DFT results

r2SCAN run on monoclinic Mg₃GaAlN₄ (space group Cc), Co incorporated on the Al sublattice (Co_Al), 1 of 4 replaced finished: ΔE_sub = 3.98 eV
r2SCAN run on tetragonal TaPd (space group P4/nmm), Mo incorporated on the Pd sublattice (Mo_Pd), 1 of 16 replaced finished: ΔE_sub = 1.54 eV
r2SCAN run on monoclinic InAl₃As₂Sb₂ (space group Cm), Hg incorporated on the In sublattice (Hg_In), 1 of 4 replaced finished: ΔE_sub = 1.30 eV
r2SCAN+rVV10 run on TaNb2Mo3 (space group Cmmm), Hf substituting for Mo (next to 4 Mo and 4 Nb), 1 in 12 finished: ΔE_sub = 0.45 eV
AM05 run on rhombohedral Si₇CGe₆ (space group R3), B incorporated on the Si sublattice (B_Si) (site 3 of 3), 1 of 14 replaced (remark: doubtful: it includes the strain energy of another functional's geometry) finished: ΔE_sub = 0.82 eV
SOGGA run on ScCo4Al8 (space group Immm), Hg substituting for Al (next to 5 Al, 4 Co and 1 Sc), 1 in 16 (remark: doubtful: it includes the strain energy of another functional's geometry) finished: ΔE_sub = 1.08 eV
rev-vdW-DF2 run on orthorhombic ZrNiSi (space group Imm2), Nb incorporated on the Zr sublattice (Nb_Zr) (site 1 of 2), 1 of 8 replaced (remark: doubtful: it includes the strain energy of another functional's geometry) finished: ΔE_sub = 0.68 eV
r2SCAN+SOC run on hexagonal Sc₁₀Sb₃Te₃ (space group P6̄2m), Cl incorporated on the Te sublattice (Cl_Te), 1 of 6 replaced finished: ΔE_sub = 0.91 eV